DFT-PBEsol predicts that the V(Sr)⁰ defect (next to 4 Au and 8 P) in AuSrP (Pmmm) (24 atoms per supercell, pure elements as reference) has a ΔEf of 3.46 eV.

BEEF-vdW gives the Au(Cu) defect in delafossite copper indium oxide (R-3m) (substituted fraction x = 1/7) a computed width of the largest electronic gap close to EF of 0.220 eV and a computed highest occupied to lowest unoccupied eigenvalue gap of 0.220 eV.

DFT (LDA) predicts that the V(Sn)⁰ defect in ordered Si0.5Ge0.25Sn0.25 (Pmm2) (32-atom supercell at +1.5% (001) epitaxial strain ({001} in tetragonal indexing), pure-element chemical potentials) (remark: doubtful: it includes the strain energy of another functional's geometry) has a ΔEf of 2.85 eV.

DFT-r2SCAN predicts that the V(Ti)⁰ defect in Co5RuTaTi (Pmm2) (32-atom host supercell) has a mean outward NN displacement Δr around the defect of -0.088 Å and a largest host-atom relaxation distance of 0.107 Å.

DFT-PBEsol gives ordered CaSnAs0.5P0.5 (P4mm) a formation energy per atom of -0.76 eV atom⁻¹.

DFT (LDA) predicts that the (11-20) ScKSe2 surface (R-3m) (5.9-Å-thick slab) (remark: doubtful: it includes the strain energy of another functional's geometry) has a surface energy of 0.73 J m⁻².

r2SCAN+SOC predicts that Rh3Ir4 (Fmmm) has a N(E) within ~0.4 eV of EF of 1.024 states/eV per atom.

LC-ωPBE gives a neutral Fe vacancy in LiMgFeO3 (C2) (36-atom cell) a computed width of the largest electronic gap close to EF of 6.818 eV, a computed highest occupied to lowest unoccupied eigenvalue gap of 6.818 eV, a total spin magnetic moment of the cell of 2 μB and a maximum atom-resolved spin moment of 4.123 μB.

HSE12s predicts that a sheet of Pb5S2I6 (C2/m) (1 layer) has a conduction band minimum below the vacuum level of 3.47 eV.

DFT-PBEsol gives ordered PbS0.2Se0.4Te0.4 (Imm2) a volume of 29.9 Å³ per atom.

DFT-HSE06 gives W substituting for Cu in CuPN2 (I-42d) (1 in 8) a computed highest occupied to lowest unoccupied eigenvalue gap of 0.000 eV.

PBEsol+DMFT predicts that MnBiO4 (Cmmm) has a largest long-lived d-shell local moment in the paramagnetic state of 3.374 μB and a largest unscreened (instantaneous) d-shell local moment of 3.551 μB.

DFT-r2SCAN predicts that Au4Pd2Sr (I4/mmm) has a formation energy per atom of -0.46 eV atom⁻¹.

DFT-HSE06 predicts that Cu3MnO4 (Fmmm) (remark: doubtful: the reference from which the result counts may be unsound) has a CuO–MnO mixing energy (P42/mmc endmembers as reference) of -209.2 meV atom⁻¹.

HSE06+D3 predicts that a sheet of InTe (R-3m) (1 layer) has a CBM effective mass of 0.15 m_0.

DFT-PBEsol gives the Fe(Mn)⁰ defect (4-fold site) in Mn2FeS4 (Cm) (28-atom host supercell) a N(E) within ~0.4 eV of EF of 0.728 states/eV per atom, a spin polarization around the Fermi energy of 20.80 %, a total spin magnetic moment of the cell of 0.961 μB and a maximum atom-resolved spin moment of 3.423 μB.